1. Ca$_{2}$Rh$_{3}$Zn (R$\bar{3}$m, No. 166): WC density of states within about 0.4 eV of the Fermi level 0.897 states/eV per atom
2. MgVF$_{6}$ (R$\bar{3}$, No. 148): GGA-PBEsol density of states within about 0.4 eV of the Fermi level 0.510 states/eV per atom, spin polarisation near the Fermi level 99.78 %, largest spin moment on one atom 0.834 μB
3. Mg$_{3}$Ga (R$\bar{3}$m, No. 166): r2SCAN+SOC density of states within about 0.4 eV of the Fermi level 0.352 states/eV per atom
4. La8As3PSe4 (R-3m), neutral H interstitial, 32-atom cell: r2SCAN+D4+SOC density of states within about 0.4 eV of the Fermi level 0.383 states/eV per atom